| formula | symmetry | functional | result |
|---|---|---|---|
| triclinic lithium manganese titanium oxide Li3Mn3Ti2O10 | No. 2 | r2SCAN+U | highest spin moment in any atom-centred sphere 3.36 μ_B |
| tetragonal yttrium manganese iridium phosphide Y2MnIr4P3 | No. 115 | DFT (r2SCAN) | highest spin moment in any atom-centred sphere 3.10 μ_B |
| CuGa2O(SeO3)3 | Pmna | r2SCAN+U | highest spin moment in any atom-centred sphere 0.72 μ_B; energy of the lowest competing magnetic order relative to the lowest altermagnetic order -2.2 meV per magnetic atom |
| Y-123 (Ba2YCu3O7) | - | DFT (r2SCAN) | highest spin moment in any atom-centred sphere 0.40 μ_B |
| cubic intermetallic CoNiZnGa | No. 216 | DFT (r2SCAN) | highest spin moment in any atom-centred sphere 1.31 μ_B |
| CaYV2O6 | P21 | r2SCAN+U | highest spin moment in any atom-centred sphere 1.38 μ_B; average spin splitting in the highest 1 eV of occupied states 0.034 eV; avg. spin splitting (CBM to CBM + 1 eV) 0.026 eV; energy of the lowest competing magnetic order relative to the lowest altermagnetic order 2.4 meV per magnetic atom |
| tetragonal Cr5B2As | No. 140 | DFT (r2SCAN) | highest spin moment in any atom-centred sphere 1.83 μ_B; energy of the lowest competing magnetic order relative to the lowest altermagnetic order -61 meV per magnetic atom |
| orthorhombic hafnium iron gallium boride Hf2Fe5GaB2 | No. 55 | DFT (r2SCAN) | highest spin moment in any atom-centred sphere 1.89 μ_B; average spin splitting in the highest 1 eV of occupied states 0.029 eV; avg. spin splitting (CBM to CBM + 1 eV) 0.030 eV; highest degree of spin polarisation of an electric current 18 % |
| tetragonal barium zirconium ruthenium oxide Ba3ZrRuO7 | No. 107 | DFT (r2SCAN) | highest spin moment in any atom-centred sphere 1.11 μ_B |
| monoclinic Co3(C2O4)(SeO3)2 | No. 12 | r2SCAN+U | highest spin moment in any atom-centred sphere 2.62 μ_B |
| orthorhombic intermetallic V2MoZn | No. 65 | DFT (r2SCAN) | highest spin moment in any atom-centred sphere 1.24 μ_B |
| rhombohedral thallium yttrium uranium telluride Tl4Y3UTe8 | No. 166 | r2SCAN+rVV10 | highest spin moment in any atom-centred sphere 2.79 μ_B |